LaRhSi (P213) was studied in r2SCAN+rVV10, where its formation enthalpy equals -1.0 eV/atom. Within DFT-r2SCAN, Zr3Fe (C2/m) is found to have a crystallographic density D_x of 6.77 g/cc, a formation energy with respect to competing phases of 77 meV atom⁻¹, an energy of cohesion of 5.43 eV/atom and a density of states at the Fermi level of 0.96 per eV per atom. CoTeS8 (P1) was studied in DFT-PBE, where its V/N equals 28 Å3/atom. Within r2SCAN+D4, Ag3SO4 (P-3) is found to have a computed band gap of 2.3 eV.